Cu (Fm-3m), (3 -1 1) surface, unreconstructed, vicinal to (100) by RPBE on rescaled PBEsol geometries (remark: not checked against measurements) → work function Φ 4.21 eV
Ru (#194), (40-43)-oriented surface, unreconstructed, terrace ending in a close pair of planes, vicinal to (10-11), lowest-energy edge termination in PBEsol, whose least coordinated atom is Ru with 8 neighbours by RPBE on rescaled PBEsol geometries (remark: not checked against measurements) → work function Φ 4.70 eV [expt.: Ru (hexagonal close packed, P63/mmc): work function 4.71 eV]